Calculated properties

r2SCAN meta-GGA run on La4Ni3O10 [Cmce] (remark: the magnetic order is undecided) finished: largest atomic moment = 1.30 μB, magnetisation = 0.23 T, size of the spin polarisation at Fermi level = 100 %, lead of parallel spins over the best other order = 0.0 meV per magnetic atom
r2SCAN meta-GGA run on GdCdGa [P-62m, #189] finished: shear modulus = 51 GPa, Young's modulus = 123 GPa
r2SCAN meta-GGA run on PaMg2Rh3 [Cmmm] finished: density = 9.62 g/cm³, energy above competing phases = -47 meV/atom, cohesive energy = 5.11 eV/atom, states at Fermi level = 0.24 per eV per atom
r2SCAN meta-GGA run on RuCu2Zn5 [I4/mmm, #139] finished: width of the hyperbolic range of photon energy = 0.00 eV, chroma C* = 7, lightness L* = 75.2, redness a* = 6, yellowness b* = -4, least plasma energy over polarisations = 4.06 eV
r2SCAN, for the best-conducting or the mean polarisation run on La3RhPd [P21/c, #14] (remark: above a zero of ε1 at 2.74 eV that is too damped to count) finished: energy of the lowest plasmon for the best-conducting or the mean polarisation = 10.64 eV
r2SCAN+rVV10 run on Sc3Co2Ge3 [Cmcm, #63] finished: density = 5.99 g/cm³, energy above competing phases = 14 meV/atom, cohesive energy = 5.10 eV/atom, states at Fermi level = 0.36 per eV per atom
r2SCAN meta-GGA run on CaZnBi2 [I4/mmm] finished: energy of formation = -0.5 eV per atom
r2SCAN meta-GGA run on Ca3SnTe4 [P4/mmm, #123] finished: density = 4.77 g/cm³, energy above competing phases = 11 meV/atom, cohesive energy = 3.82 eV/atom
HSE06 hybrid DFT run on TlPt2Se3 [P-3m1] finished: calculated least direct gap = 0.88 eV
r2SCAN meta-GGA run on Ti2VIn [Cmcm] (remark: the magnetic order is undecided) finished: net moment = 0.0 μB per atom
r2SCAN+rVV10 with independent particles and HSE06's gap, where absorption reaches 1 per μm run on wurtzite-stannite CZGS finished: photon energy at which absorption reaches 1 per μm = 1.99 eV
Boltzmann equation in the hybrid HSE06 run on YTi2O5 [Pmn21] finished: share of the lattice thermal conductivity that is tunnelling between modes at 300 K by the Boltzmann equation in HSE06 = 7.83 %, mean width of the phonons, as a share of their frequency, at 300 K by the Boltzmann equation in HSE06 = 1.96 %